* Y$_{3}$ZrO in No. 221, neutral Va$_\text{O}$, 40-atom supercell, referenced to the pure elements: SevenNet-0 (machine-learned potential) formation enthalpy 6.23 eV